DFT results

T-phase (P42/nmc) HfO₂ (110) film with 6 layers of metal ions and vacuum on both sides, Miller indices referred to a 3.6 × 3.6 × 5.2 Å cell, 1 HF adsorbed per 26 Å² surface cell on each side by LDA on r²SCAN+rVV10 geometries (remark: not checked against measurements; it may have no barrier to the lower form; the bare film was held to its symmetry; only metastable) -> adsorption energy per HF relative to the bare film (negative if favorable) -2.769 eV
a free-standing (111) film of 5 cation layers cut from polar orthorhombic (Pca21) ZrO2, polar axis c, at -3% biaxial strain, with 1 × (OH⁻ added on the positive face and H⁺ added on the negative face) per 43 Å² cell by r²SCAN on r²SCAN+rVV10 geometries (remark: not checked against measurements; rough, as the bare film leaves this phase) -> adsorption energy ΔE_ads of H₂O on the bare slab, normalized per pair of surface charges added (negative if stabilizing) -1.125 eV